{"compound": "ordered ZnSe₀.₅S₀.₅", "space_group": "#115", "system": "under biaxial strain of -1% in the (001) plane", "method": "DFT-PBEsol", "remark": "without LO-TO splitting", "highest-frequency Γ mode without LO–TO splitting [1/cm]": 291}